When Mo substituting for Ti at the coherent interface of C54 TiSi2(001) with O-terminated α-quartz SiO2(0001) (substituting for Ti 1.2 Å from the interface plane, one solute atom per 0.59 nm², matched at 1:1 surface cells, rotated by 0.1°, SiO2 strained by -2.9% and -3.4%, with a the shortest axis and c the longest) is calculated with DFT-r2SCAN (remark: not checked against measurements; an idealized interface, with no sites tried inside the SiO2), the solute segregation energy, referenced to a substitutional site in bulk TiSi₂ (negative values favour segregation) is 0.71 eV. When Cl replacing Si at the N-terminated TiN(111)/C54 TiSi₂(001) coincidence interface (substituting on the most open Si site, one solute atom per 1.38 nm², matched at 7:19 surface cells, rotated by 4.2°, TiN strained by -3.1% and -3.6%, with a the shortest axis and c the longest) is calculated with DFT-r2SCAN (remark: not checked against measurements; an idealized interface, with no sites tried inside the TiN; may depend strongly on the coverage), the solute segregation energy, referenced to a substitutional site in bulk TiSi₂ (negative values favour segregation) is -0.92 eV. When substitutional Cl on a Si site at the C54 TiSi₂(001)/bcc Ta(110) coincidence interface (solute areal density 1/(1.18 nm²), lattice-matched with 6:15 surface cells at a relative rotation of 10.7°, Ta lattice strained 1.6% and 0.2%, lattice parameters ordered a < b < c) is calculated with DFT-r2SCAN (remark: not checked against measurements; an idealized interface, with no sites tried inside the Ta), the segregation energy at the most stable site, relative to a substitutional site in bulk TiSi₂ (negative = favorable segregation) is -1.03 eV. When Ni substitution for Ti at the (131) TB of C54 TiSi₂ (in place of one titanium atom 1.3 Å off the boundary plane, one impurity atom per 0.73 nm², indexed with a < b < c) is calculated with DFT-r2SCAN (remark: not checked against measurements), the solute segregation energy, referenced to a substitutional site in bulk TiSi₂ (negative values favour segregation) is -0.15 eV.